Simulation summary

1. PbSb2O6-type SrSb2O6 in P-31m, Ge on Sb's site: r2SCAN, against HSE06's band edges dopant acceptor ionisation energy (Ea − Ev) 1.92 eV, ionisation energy of the defect's deepest level with respect to the closer band edge 1.92 eV
2. Pb2CsCl5 in Cmmm, #65, thallium dopant on a lead site (Tl_Pb): r2SCAN+rVV10, against HSE06's band edges dopant acceptor ionisation energy (Ea − Ev) 0.97 eV, ionisation energy of the defect's deepest level with respect to the closer band edge 0.97 eV